Computed values

crystal & symmetry & case & functional & remark & result \\
\hline
c-BN & - & carbon-on-boron substitution (C(B)), q = -1, C displaced from the lattice site after relaxation & PBEsol & - & carbon–nitrogen separation for the 4th closest N in the combined coordination environment of C and its unrelaxed site 2.33 Å; stretching constant k(C–N) for the 4th nearest N among atoms neighboring C or its starting site 1.0 eV/Å² \\
wurtzite AlN & P6₃mc & interstitial carbon atom (Cᵢ), charge state +2 & HSE06 & from a small supercell, whose images affect the defect strongly & minimum carbon–nitrogen separation r_min 1.17 Å; minimum carbon–aluminum separation r_min 1.91 Å; C–Al distance (2nd to 3rd nearest Al atoms) 2.40 Å \\
beta-Si₃N₄ & - & carbon-on-silicon substitution (C(Si)), q = -2, C displaced from the lattice site after relaxation & HSE06 & - & d(C–N) for the 2 closest N neighboring C or its starting site 1.50 Å; C–N stretching force constant for the 2 nearest N atoms among the neighbors of C and of its initial site 10.9 eV/Å²; d(C–N) for the 3rd closest N neighboring C or its starting site 1.52 Å; C–N bond-stretching force constant (3rd closest N atom among the neighbours of C and of its original site) 8.1 eV/Å²; interatomic distance between C and the closest of the silicon atoms neighboring it or its unrelaxed position 1.95 Å; C–Si bond-stretching force constant (closest Si atom among the neighbours of C and of its original site) 9.4 eV/Å² \\